Compound; Space group; Case; Functional; Remark; Result
ZnBaOTe; P63mc; -; r2SCAN and r2SCAN+rVV10; -; static k value 11.8
NbTmBa2O6; Fm-3m; -; r²SCAN; 4f levels left out; "distance to the convex hull 0.0 meV per atom; calculated density 7.10 g/cc"
TlGeS2; Pnma; -; r2SCAN+rVV10 and r2SCAN; -; "centre of the most intense infrared absorption band 288 cm⁻¹; intensity of the strongest IR band 197 km/mol; total infrared intensity 1305 km/mol; frequency of the highest polar LO mode 433 cm⁻¹"
RhDySr3O6; R-3c; -; r²SCAN; -; "Frohlich constant for electrons 5.50; effective longitudinal optical phonon frequency 52 meV"
GaKPH; P3m1; -; r²SCAN; -; "square root of the per-axis mean-square displacement (MSD) of K at 0 K 0.066 angstrom; square root of the per-axis mean-square displacement (MSD) of Ga at 0 K 0.045 angstrom; square root of the per-axis mean-square displacement (MSD) of P at 0 K 0.053 angstrom; square root of the per-axis mean-square displacement (MSD) of H at 0 K 0.141 angstrom"
ZnNa2Si2O6; Fdd2; -; r²SCAN; -; "centre of the most intense infrared absorption band 899 cm⁻¹; intensity of the strongest IR band 653 km/mol; total infrared intensity 6142 km/mol; frequency of the highest polar LO mode 1093 cm⁻¹"
MgPbF6; R-3; temp. 300 K; r²SCAN; -; "a-axis lattice thermal conductivity of a single 100 nm grain 3.3 W/(m·K); lattice thermal conductivity κL of an individual 100 nm crystallite along the b axis 3.3 W/(m·K); c-axis lattice thermal conductivity of a single 100 nm grain 4.4 W/(m·K)"
ZnSc2O4; Fd-3m; -; r²SCAN; -; "Frohlich constant for electrons 1.63; binding energy of the electron polaron 131 meV; electron polaron effective mass 0.66 mₑ; valence-band Fröhlich constant 3.20; hole polaron binding energy 264 meV; polaron-renormalised hole mass 4.5 mₑ"
Cu3TaTe2Se2; Cmm2; at 300 K; r2SCAN+rVV10; -; "third- to second-order force ratio F3/F2 in percent at classical thermal displacements 19; four-phonon percentage of the total scattering rate of heat-carrying phonons 7; coherence contribution to lattice thermal conductivity in percent 1"
SrMn3P3O12; Imma; temp. 600 K; r2SCAN+U; -; "50% thermal conductivity accumulation frequency at 100 nm grain size 72 cm⁻¹; 90% thermal conductivity accumulation frequency at 100 nm grain size 371 cm⁻¹"
orthorhombic VCaO3; -; -; r2SCAN+U; -; "vibrational Helmholtz free energy at 50 K 65 meV per atom; vibrational Helmholtz free energy at 100 K 64 meV per atom; vibrational Helmholtz free energy at 200 K 56 meV per atom; vibrational Helmholtz free energy at 298 K 41 meV per atom; vibrational Helmholtz free energy at 600 K -43 meV per atom; vibrational Helmholtz free energy at 1000 K -209 meV per atom"
GaNaTe2; I4/mcm; -; r2SCAN+rVV10; -; V/N 28.3 Å3/atom
Al3Ru2; I4/mmm; Al(2p3/2) photoemission peak; HSE; -; binding energy relative to the Fermi level 72.09 eV
TiMnCu2S4; I-42m; -; r2SCAN and HSE06; -; frequency of the highest polar LO mode 447 cm⁻¹
In2Mg3Se6; R3; temp. 600 K; r2SCAN+rVV10; -; "lattice component of thermal conductivity (κl) 1.6 W/(m·K); lattice contribution to thermal conductivity in the isotopically pure limit 1.6 W/(m·K); lattice thermal conductivity including grain-boundary scattering (100 nm grains) 1.1 W/(m·K); phonon thermal diffusivity Dph 1.1 mm²/s; heat capacity at constant volume (Cv) 1.47 MJ/(m³ K); anharmonic phonon linewidth as a percentage of phonon frequency (weighted by heat capacity) 3.4"
half-Heusler RhHfSb; -; -; HSE06 + spin-orbit coupling; -; intrinsic carrier concentration at 900 K 3.3e+16 cm⁻³